Calculated properties

formula	space group	case	method	remark	result
Ag2ZnI4	Pmn21	(010) surface, ending in 2 I over Zn, from the bulk band edges	HSE	-	EA 3.80 eV
Sr3CuIrO6	C2/c	(11-1) surface, ending in Sr over Sr and 2 O, from the bulk band edges	HSE	-	ionization potential (IP) 3.07 eV
diamond cubic Si	-	copper–zinc complex (Cu_{i}–Zn_{Si})	HSE	-	(+/0) charge transition level above the VBM 0.06 eV; (+/0) charge transition level below the CBM 1.09 eV; (0/-) charge transition level above the VBM 0.36 eV; (0/-) charge transition level below the CBM 0.78 eV
Al1 Co2 Fe1 (110) surface	#123	Al1 Co2 Fe1-terminated, with Al1 Co2 Fe1 beneath	r²SCAN	-	work function 4.75 eV
α-SrSiO3	#15	strontium vacancy defect, 4c site (0.25, 0.25, 0), most favorable growth conditions for this defect	r2SCAN with HSE06 band edges	further charges may be stable	E_f(q = -1, E_F = E_VBM) 5.98 eV; E_f(q = -2, E_F = E_VBM) 8.41 eV
monoclinic HfO2	P21/c	Sc on Hf's site next to interstitial H	PBE0	-	E_bind for Sc_{Hf}⁰ + H_{i}⁺ -> (Sc_{Hf}-H_{i})⁺ (energy released on pairing) 0.27 eV; E_bind for Sc_{Hf}⁻ + H_{i}⁺ -> (Sc_{Hf}-H_{i})⁰ (energy released on pairing) 0.50 eV; E_bind for Sc_{Hf}⁻ + H_{i}⁻ -> (Sc_{Hf}-H_{i})²⁻ (energy released on pairing) -0.13 eV
O9 Pb3 Ti2 Zr1	#8	aluminum atom occupying a zirconium lattice site, Δμ at the growth limit of lowest defect ΔH_f	r2SCAN with HSE06 band edges	further charges may be stable	defect formation enthalpy with the Fermi energy at midgap 0.10 eV
As4 Be2 Ge1 Si1	#82	germanium vacancy defect	r2SCAN with HSE06 band edges	-	spectral width of the emission at T = 300 K (e⁻ capture, initial q = +1) 0.34 eV
N3 Sr2 Ta1	#36	nitrogen self-interstitial, Δμ at the growth limit of lowest defect ΔH_f	r2SCAN with HSE06 band edges	-	defect formation enthalpy with the Fermi energy at midgap 2.28 eV
Au1 Hf2 (103) surface	#139	Au1 Hf2-terminated, with Au1 Hf2 beneath	r²SCAN	-	surface formation energy 1.80 J/m2
Ca3 Mg1 O4	#65	lithium atom occupying a calcium lattice site, 2a position (0, 0, 0), optimal growth conditions for forming this defect	r2SCAN with HSE06 band edges	-	E_f(q = +1, E_F = E_VBM) 0.98 eV; E_f(q = 0, E_F = E_VBM) 1.26 eV; E_f(q = -1, E_F = E_VBM) 2.04 eV
ordered Zr0.75Ti0.25N (01-12) surface	#166	terminated by a half-occupied layer of N, with a half-occupied layer of Zr, a half-occupied layer of N and ZrTi beneath	r²SCAN	-	outward displacement of the outermost N atoms relative to the slab centre -0.21 Å